crystal; symmetry; functional; result
Li2HgSiSe4; I-42m; r2SCAN+rVV10; "density 4.92 g/cm³; energy above competing phases -10 meV/atom; cohesive energy 3.28 eV/atom"
N3TaWZn; P63mc; r2SCAN+rVV10; "density 12.88 g/cm³; energy above competing phases 73 meV/atom; cohesive energy 6.19 eV/atom; states at Fermi level 0.04 per eV per atom"
Ag6Mg9Sb8; F-43m; DFT (r2SCAN); "density 5.18 g/cm³; energy above competing phases 39 meV/atom; cohesive energy 2.60 eV/atom"
ordered Hf1.5Ti0.5Te; P4mm; r2SCAN+D4; "density 9.65 g/cm³; energy above competing phases 24 meV/atom; states at Fermi level 0.54 per eV per atom"
Sc2Al4WO12; R-3; DFT (r2SCAN); "density 5.12 g/cm³; energy above competing phases 72 meV/atom; cohesive energy 6.58 eV/atom"
PbHgTi2O6; P42/nmc; r2SCAN+rVV10; "density 8.53 g/cm³; energy above competing phases 45 meV/atom; cohesive energy 5.44 eV/atom"
N4Sc5; R-3m; DFT (r2SCAN); "density 4.01 g/cm³; energy above competing phases 16 meV/atom; cohesive energy 6.30 eV/atom; states at Fermi level 0.28 per eV per atom"
Li4MoO5; I4; r2SCAN+U; "density 3.82 g/cm³; energy above competing phases 33 meV/atom"